Calculated properties

compound; symmetry; functional; result
BaCuSn4; Cmcm; DFT-r2SCAN; states at Fermi level with spin-orbit coupling 0.41 per eV per atom
TlAgPuTe3; Cmcm; r²SCAN+rVV10; "electrons per atom (filled shells, Tl 6s) 1.9; band centre from the valence band top (filled shells, Tl 6s) -4.63 eV; electrons per atom (filled shells, Tl 6p) 1.1; electrons per atom (filled shells, Ag 4d) 9.8; band centre from the valence band top (filled shells, Ag 4d) -4.13 eV; electrons per atom (filled shells, Pu 6d) 2.5"